Simulation summary

| Crystal | Symmetry | Theory | Remark | Computed bandgap [eV] | expt. |
|---|---|---|---|---|---|
| ZrPt5Si | No. 123 | r2SCAN | - | 0.00 | - |
| GeS2 | I-42d | HSE06 | - | 3.69 | GeS2 (amorphous, glass): optical gap 3.2 eV (approximate) |
| Nd3S2Br5 | No. 62 | HSE06 | 4f levels left out | 3.90 | - |
| CaCu2S2 | P-3m1 | an optimally tuned hybrid with spin-orbit coupling | - | 2.65 | - |
| NiGa7(BF4)8 | No. 1 | r2SCAN | - | 1.12 | - |
| monoclinic yttrium oxide | No. 12 | HSE06 | - | 5.63 | Y2O3 (Ia-3): band gap 5.6 eV (approximate) |
| silver titanate (Ag2TiO3) | No. 15 | an optimally tuned hybrid with spin-orbit coupling | - | 3.46 | - |
| NaGaTe2 | No. 140 | DD-r2SCANH with spin-orbit coupling | - | 0.95 | - |
| In4Se3S2 | No. 12 | r2SCANh | - | 0.00 | - |
| rhombohedral BiAlO3 | No. 161 | G0W0 with spin-orbit coupling | - | 3.90 | - |
| Zr4TaAl3 | No. 140 | PBEsol | - | 0.00 | - |
| NaLuO2 | No. 166 | r2SCAN | - | 4.42 | - |
| HfSe2Br2 | No. 12 | HSE06+D3 | - | 1.82 | - |
| Ag3SnAs7 | No. 11 | HSE06 | - | 0.50 | - |
| BaPt(PO4)2 | C2/m | HSE06 | - | 3.47 | - |
| KCuSe | No. 194 | HSEsol | - | 1.33 | - |